Simulation summary

crystal, case, functional, remark, result
otherwise H-covered AlN(0001), "reaction NH2* + H* → NH3(g) (recombinative desorption) at two neighbouring top atoms (Al-NH2 and Al-H), H on three top atoms in four, 1.00 nm² cell", r²SCAN+rVV10, "its k-points omit Γ, so the gap may be too wide; the surface rearranged as it relaxed", energy of the slab's lowest unoccupied state relative to the vacuum level after reaction and removal of any gas-phase product -4.24 eV
H-terminated Si(100)-(2×1) with one H per dimer atom, "reaction Si-H* + SiHCl3 → Si-Cl* + SiH2Cl2 (ligand's swap with surface hydrogen), 1.18 nm² supercell", r²SCAN+rVV10, "its k-points omit Γ, so the gap may be too wide", energy of the slab's lowest unoccupied state relative to the vacuum level after reaction and removal of any gas-phase product -3.78 eV
"Si0.5Ge0.5(100) fully covered by OH–Si–Ge–H dimers, with the adsorbates on alternating sides of the row", "etch step (*Ge)(*GeH)(*Si)Si(OH) + HF(g) + H2O(g) → (*GeH)(*Si)SiF(OH) + *GeH + H2O(g) (HF breaking the Si-Ge back bond, with H2O as the proton's relay), target Si bound before the step to O at 1.66 Å, another Si at 2.36 Å and two Ge neighbours at 2.39 and 2.47 Å, 2.39 Å bond severed, in-plane cell area 1.22 nm²", r²SCAN+rVV10, "its k-points omit Γ, so the gap may be too wide; one random arrangement of the alloy", "slab LUMO energy vs. vacuum after reaction, with any gas-phase product removed -3.21 eV"
α-cristobalite SiO2(101) at a single-silanol coverage of 4.9 groups/nm², "etch step (*O)Si(OH)3 + H2O(g) → *OH + Si(OH)4(g) (H2O breaking the last Si-O back bond, with a neighbouring group of the surface as the proton's relay; once the site has reacted with 2 H2O), 1.63 nm² surface cell", HSE06-D3(BJ)//r²SCAN+rVV10, -, "slab LUMO energy vs. vacuum after reaction, with any gas-phase product removed -1.26 eV"
"Ge(110), with one H on each top Ge atom", "etch step (*Ge)(*GeH)2GeF + HF(g) + H2O(g) → (*Ge)(*GeH)GeF2 + *GeH2 + H2O(g) (HF breaking the Ge-Ge chain bond, with H2O as the proton's relay), 1.36 nm² cell", r²SCAN+rVV10, "its k-points omit Γ, so the gap may be too wide", "slab LUMO energy vs. vacuum after reaction, with any gas-phase product removed -3.23 eV"